[r2SCAN with HSE06 band edges] chalcopyrite SnBeAs2, erbium substitutional on tin (remark: 4f levels left out): (-1/0) CTL above the VBM = 0.03 eV, (-1/0) CTL below the CBM = 1.31 eV
[HSE06 hybrid DFT] CdSe1−xSx (x = 0.743) in F-43m, disordered solid solution: theoretical band gap with SOC = 1.89 eV, theoretical bowing parameter b of the energy gap = 0.22 eV, SOC-corrected bandgap bowing parameter = 0.27 eV
[r2SCAN+rVV10 with HSE06 band edges] BiSb3Te6 in R-3m, antisite tellurium on the antimony sublattice, in the growth that favours it most (remark: further charges may be stable): defect formation energy ΔHD,q (q = +1, EF = EV) = 0.40 eV, defect formation energy ΔHD,q (q = 0, EF = EV) = 0.77 eV, defect formation energy ΔHD,q (q = -1, EF = EV) = 1.13 eV
[HSE06 hybrid DFT] Na3AgO2 in Ibam, interstitial O (remark: further charges may be stable): (-1/0) CTL above the VBM = 1.34 eV, (-1/0) CTL below the CBM = 0.93 eV
[r2SCAN meta-GGA] α-tin monoxide in P4/nmm, oxygen divacancy: E_bind (positive means attraction) for V_O^0 + V_O^+2 -> (V_O-V_O)^+2 = 0.54 eV, E_bind (positive means attraction) for V_O^0 + V_O^0 -> (V_O-V_O)^0 = 0.56 eV
[r2SCAN+rVV10 with HSE06 band edges] In2Ba3P4 in C2/c, antisite phosphorus on the indium sublattice, in the growth that favours it most: energy of defect formation with the Fermi level at the gap centre = 1.08 eV
[HSE06 hybrid DFT] m-zirconia, fluorine substitutional on oxygen complexed with a calcium substitutional on zirconium (remark: the host may rearrange around Ca_Zr(0)): E_bind (positive means attraction) for neutral defects = 4.12 eV
[r2SCAN+rVV10] Bi3Sr7O2 in I4/mmm, (101) facet, a half layer of Sr termination above SrO: surface energy γ = 0.59 J m⁻²
[r2SCAN meta-GGA] Ga4Pt2MgSc in Amm2, (100) facet, Ga termination above MgPt and, on the other side, Ga termination above ScPt: surface energy averaged over both terminations = 1.32 J m⁻², average tensile surface stress (τ11 + τ22)/2 = 1.8 N/m
[HSE06 hybrid DFT] CaF2 (calcium fluoride) in Fm-3m, sodium substitutional on calcium (remark: further charges may be stable): no-phonon line energy for electron trapping by the defect in charge state 0 = 8.23 eV, relaxation energy E_rel (electron capture, initial charge 0) = 3.40 eV, ⟨ħω⟩ (e⁻ capture, initial q = 0) = 55 meV, lower bound on the HR factor for electron capture at charge 0 = 61.6, classical ΔEb for nonradiative electron capture at charge 0 = 1.72 eV, emission peak energy for radiative electron capture in charge state 0 = 4.83 eV
[r2SCAN+rVV10] defect chalcopyrite zinc aluminum telluride, (110) facet, a half layer of AlTe2 termination above Te: occupied surface-state level above the bulk VBM = 0.55 eV, energy of the lowest unoccupied surface state below the CBM = 0.20 eV, direction-averaged surface stress (tensile positive) = 0.3 N/m
[r2SCAN meta-GGA] Ba3Sc2O5F2 in I4/mmm, (001) surface, ending in F over Ba: surface energy γ = 0.31 J m⁻²
[r2SCAN with HSE06 band edges] Cu2MgSiS4 in Pmn21, Cu on Mg's site: (-1/0) CTL above the VBM = 0.19 eV, (-1/0) CTL below the CBM = 2.87 eV
[r2SCAN meta-GGA] ZnO (zinc oxide), tin substitutional on zinc complexed with a nitrogen substitutional on oxygen: E_bind (positive means attraction) for N_O^-1 + Sn_Zn^+2 -> (N_O-Sn_Zn)^+1 = 1.80 eV
[r2SCAN meta-GGA] Hf2CuSi4 in Cmcm, (110) surface, ending in Hf over Si, Si and Cu: electron work function = 3.91 eV
[HSE06 hybrid DFT] Dy2O3 in Ia-3, O vacancy: zero-phonon line energy E_ZPL for capture of a hole by the defect with charge +1 = 3.07 eV, dFC (hole capture, initial charge state +1) = 0.99 eV, mean phonon energy of the q → q + 1 hole-capture transition with q = +1 = 47 meV, Huang–Rhys factor (lower bound) for hole capture in the +1 charge state = 20.9, classical activation energy for non-radiative capture of a hole by the defect with charge +1 = 1.10 eV, emission peak energy for radiative hole capture in charge state +1 = 2.09 eV
[r2SCAN meta-GGA] CaMgSi in Pnma, (001) surface, ending in Ca over Si: surface energy γ = 0.94 J m⁻²
[r2SCAN with HSE06 band edges] GaMg2AgS4 in I-42m, antisite magnesium on the gallium sublattice, in the growth that favours it most (remark: further charges may be stable): energy of defect formation with the Fermi level at the gap centre = 0.39 eV
[r2SCAN meta-GGA] InSr in Fdd2, (010) facet, Sr termination above Sr and 2 In: direction-averaged surface stress (tensile positive) = 0.6 N/m
[r2SCAN+rVV10] Ti3Pb2O8 in C2/m, (110) facet, O termination above O and Pb, from the bulk band edges: electron affinity χ = 3.23 eV
[r2SCAN meta-GGA] V3As2 in P4/m, (100) facet, As termination above V (out of VAs) and V and, on the other side, As (out of VAs) termination above V, V, As, 2 V, As, V, V, As, VAs and V: surface energy averaged over both terminations = 1.41 J m⁻², average tensile surface stress (τ11 + τ22)/2 = 1.2 N/m
[r2SCAN with HSE06 band edges] CuTb3SiSe7 in P6_3, samarium substitutional on terbium, in the growth that favours it most: defect formation energy ΔHD,q (q = 0, EF = EV) = 0.02 eV
[r2SCAN+rVV10 with HSE06 band edges] ZrAc2Cs2Se6 in C2/m, barium substitutional on cesium (remark: further charges may be stable): PL FWHM (300 K, hole capture, initial charge 0) = 0.34 eV
[r2SCAN meta-GGA] 2H-molybdenum disulfide in P6_3/mmc, selenium substitutional on sulfur complexed with a chlorine substitutional on sulfur (remark: Cl_S–Se_S(0) has its parts in two layers): (0/+1) CTL above the VBM = 0.70 eV
[r2SCAN meta-GGA] C (carbon) in Fd-3m, magnesium–vacancy pair: E_bind (positive means attraction) for Mg_C^+1 + V_C^0 -> (Mg_C-V_C)^+1 = 7.81 eV, E_bind (positive means attraction) for Mg_C^0 + V_C^0 -> (Mg_C-V_C)^0 = 8.65 eV, E_bind (positive means attraction) for Mg_C^-1 + V_C^0 -> (Mg_C-V_C)^-1 = 8.48 eV, E_bind (positive means attraction) for Mg_C^-1 + V_C^-1 -> (Mg_C-V_C)^-2 = 7.76 eV
[r2SCAN meta-GGA] anatase (titanium dioxide), (001) facet, O termination above Ti, from the bulk band edges: electron affinity χ = 4.67 eV [measured: TiO2 (anatase, I41/amd): electron affinity = 4.1 eV (conduction band minimum relative to vacuum)]
[HSE06 hybrid DFT] ZnSe (zinc selenide), selenium-site vacancy (remark: shallow levels aren't counted): highest charge state in which the defect is stable = 2 e, lowest stable charge state = 0 e
[r2SCAN+rVV10 with HSE06 band edges] SiSe2 (silicon diselenide) in I-42d, arsenic substitutional on selenium: number of unpaired spins in charge state +1 = 0.00, number of unpaired spins in charge state 0 = 1, number of unpaired spins in charge state -1 = 0.00
[r2SCAN meta-GGA] Sn2PtRuNb2 in I-42d, (110) facet, Sn2PtRuNb2 termination above Sn2PtRuNb2: electron work function = 4.40 eV
[r2SCAN with HSE06 band edges] ZnSr2O3 in Pnma, oxygen self-interstitial (remark: further charges may be stable): (0/+1) CTL above the VBM = 0.65 eV, (0/+1) CTL below the CBM = 3.64 eV, (-2/0) CTL above the VBM = 2.76 eV, (-2/0) CTL below the CBM = 1.54 eV
[r2SCAN+U] Co3AsO8 in C2/m, (20-1) facet, a half layer of Co termination above 4 O: μ_loc (topmost Co atoms) = 0.00 Bohr magnetons
[r2SCAN with HSE06 band edges] Li2HfF6 (lithium hexafluorohafnate) in P-31m, fluorine self-interstitial: spectral width of the emission at room temperature (e⁻ capture, initial q = 0) = 0.99 eV